{"compound": "hydroxylated m-ZrO2(-111) at a bridging OH coverage of 4.5 nm⁻²", "system": "surface Zr atom (bonded to 6 O, and to O of the adsorbate; 1.7 Å below the adsorbate-free surface's top heavy atom) beside intact adsorbed acetone, coverage 0.75 per nm²", "method": "PBEsol ΔSCF on r²SCAN+rVV10 geometries", "remark": "its lab check passed, but had no case like this; its calibration, in a metal, may not carry over; a bond of the surface opens; less sure for a transition metal in a compound", "Zr 3d5/2 binding energy (referenced to the vacuum level of the adsorbate-free surface, calibrated to one measured line) [eV]": 185.66}